Formula & Case & Functional & Remark & Result \\
\hline
an adlayer of Al(CH3) on Ru(0001) & 1.02 nm² cell & rev-vdW-DF2 & not checked against measurements; lies above a mixture of thinner and denser layers in rev-vdW-DF2 & adlayer formation energy per adsorbate at 2.9/nm², with bulk Al, gaseous CH4 and gaseous H2 as reference states -1.16 eV; adlayer formation energy per adsorbate at 3.9/nm², with bulk Al, gaseous CH4 and gaseous H2 as reference states -1.23 eV \\
adlayer of MoCp on Mo(110) & in-plane cell area 1.12 nm² & optB88-vdW//rev-vdW-DF2 & not checked against measurements; lies above a mixture of thinner and denser layers in rev-vdW-DF2 & adlayer formation energy per adsorbate at 1.8/nm², with bulk Mo, gaseous CH4 and gaseous H2 as reference states 4.42 eV \\
atomic hydrogen overlayer on the rhodium (211) surface & in-plane cell area 1.07 nm² & rev-vdW-DF2 & - & ΔEf per adsorbate at 0.9 nm^-2 vs. H2(g), mean -0.56 eV; ΔEf per adsorbate at 5.6 nm^-2 vs. H2(g), mean -0.57 eV; ΔEf per adsorbate at 9.4 nm^-2 vs. H2(g), mean -0.51 eV; ΔEf per adsorbate at 11.2 nm^-2 vs. H2(g), mean -0.50 eV; ΔEf per adsorbate at 13.1 nm^-2 vs. H2(g), mean -0.49 eV; ΔEf per adsorbate at 16.9 nm^-2 vs. H2(g), mean -0.48 eV \\
layer of C adatoms on C54-TiSi2(131) with Si/Ti termination (lattice constants a < b < c) & in-plane cell area 1.11 nm² & optB88-vdW//rev-vdW-DF2 & not checked against measurements; the surface itself rearranges; may be far too high, as forms that rebuild the surface were set aside & mean reaction energy per adsorbate for forming the adlayer from CH4(g) and H2(g), at 10.0 nm⁻² 1.84 eV \\
adsorbed layer of F atoms on Co/Si-terminated CoSi2(110) & in-plane cell area 1.21 nm² & optB88-vdW//rev-vdW-DF2 & not checked against measurements; the surface itself rearranges; lies above a mixture of thinner and denser layers in rev-vdW-DF2 & ΔEf per adsorbate at 7.4 nm^-2 vs. F2(g), mean -3.81 eV \\
Al3Ti(110)-Al surface carrying an atomic N adlayer & in-plane cell area 1.4 nm² & optB88-vdW//rev-vdW-DF2 & not checked against measurements; the surface itself rearranges; lies above a mixture of thinner and denser layers in rev-vdW-DF2 & ΔEf per adsorbate at 6.4 nm^-2 vs. N2(g), mean -1.54 eV; ΔEf per adsorbate at 8.6 nm^-2 vs. N2(g), mean -1.65 eV \\
adsorbed layer of P atoms on Ni/Si-terminated NiSi(111) & in-plane cell area 1.16 nm² & r²SCAN+rVV10//rev-vdW-DF2 & not checked against measurements & mean reaction energy per adsorbate for forming the adlayer from PH3(g) and H2(g), at 13.8 nm⁻² -0.43 eV; mean reaction energy per adsorbate for forming the adlayer from PH3(g) and H2(g), at 15.5 nm⁻² -0.22 eV \\
adlayer of atomic Si on Si-terminated hexagonal MoSi2(10-11) & in-plane cell area 1.07 nm² & optB88-vdW//rev-vdW-DF2 & not checked against measurements & mean reaction energy per adsorbate for forming the adlayer from SiH4(g) and H2(g), at 15.0 nm⁻² 0.07 eV \\
an adlayer of atomic I on Co/Si-terminated CoSi(100) & 1.17 nm² cell & RPBE//rev-vdW-DF2 & not checked against measurements & ΔEf per adsorbate at 6.0 nm^-2 vs. I2(g), mean -0.88 eV; ΔEf per adsorbate at 6.8 nm^-2 vs. I2(g), mean -0.71 eV; ΔEf per adsorbate at 8.5 nm^-2 vs. I2(g), mean -0.42 eV \\